First-principles data

formula & space group & theory & result \\
\hline
ThCr2Si2-type BaPd2As2 (101) surface & I4/mmm, No. 139 & r²SCAN+rVV10 & surface energy 0.86 J/m2 \\
LaGaGeO5 & Pbam & DFT (r2SCAN) & volume 12.0 Å³/atom \\